First-principles data

HSE06+D3(BJ) run on hexagonal CeLaBr6 (No. 174) (remark: doubtful) finished: calculated band gap = 3.95 eV
PBEsol+D3(BJ) run on Bi2S3, freestanding sheet, two layers, turned 180°, S over Bi finished: calculated band gap = 0.68 eV
PBE0@PBE run on SnSSe, sheet, two layers, parallel, Se over S finished: calculated band gap = 2.06 eV
rSCAN run on BaSrO4 (P4/mmm), 1 + 1 superlattice finished: calculated band gap = 3.01 eV